First-principles data

Q: What does SG4 give for Ag₂ZnSnS₃Te (space group Cm, No. 8) (+1.5% shear strain between [100] and [010])?
A: The energy relative to the unstrained structure is 0.136 meV atom⁻¹ and the σ_shear is 0.115 GPa.

Q: What does SevenNet-l3i5 (machine-learned potential) give for Ba₃Sr₃Pb₂SbGe₃ (space group C2, No. 5) (+2% biaxial strain in the (010) plane)?
A: The energy relative to the unstrained structure is 3.699 meV atom⁻¹ and the mean in-plane normal stress in the tension-positive convention is 0.804 GPa.